Computed values

The hydrogen interstitial (Hᵢ) in orthorhombic GdTe₃ (No. 63) was studied in r²SCAN, where its E_bind (single H interstitial) equals -0.79 eV, its change in cell volume induced by one extra hydrogen atom equals 8.6 Å3 and its change in total magnetization of the cell upon insertion of one H atom equals 0.00 Bohr magnetons.